Crystal  Symmetry  System  Method  Remark  E<sub>seg</sub> per Si atom (bulk → relaxed cleavage surface, negative values weaken cohesion) [eV]  Relative change in relaxed W<sub>sep</sub> vs. the pure crystal [%]
Pt  Fm-3m, no. 225  (111) cleavage with Si replacing Pt atoms at the fracture plane, Si areal density 3.72 nm⁻², i.e. 1 per 4 in-plane primitive cells, uncharged cell, interlayer spacing 2.27 Å at the cut  r²SCAN+rVV10 on r²SCAN geometries  the same calculation in r2SCAN missed its lab check  -0.77  -10.9
Cu  Fm-3m, no. 225  (111) cleavage with Si replacing Cu atoms at the fracture plane, Si areal density 4.52 nm⁻², i.e. 1 per 4 in-plane primitive cells, uncharged cell, interlayer spacing 2.06 Å at the cut  PBEsol on rescaled r²SCAN geometries  the same calculation in r2SCAN missed its lab check  -0.42  -9.4